Q: What does rev-vdW-DF2 give for the reaction CH3C(C)C(CH2)CH3* → CH3C(CH2)C(C)CH2* + H* on Ru(10-15)?
A: The C-H distance in the transition state (breaking bond) is 1.40 Å, the magnitude of the transition state's imaginary frequency (rigid slab) is 691 cm-1, the net Bader charge on the adsorbate in the transition state is -0.82 e and the zero-point correction to the forward barrier is -0.10 eV.